Computed values

Crystal  Space group  System  Method  Defect formation enthalpy ΔHf [eV]
W-Mo-Fe compound WMo3Fe8  No. 156  neutral V(Fe) defect (site 1 of 4), 36-atom cell, from the pure elements  PET-OMat-S (machine-learned potential)  1.99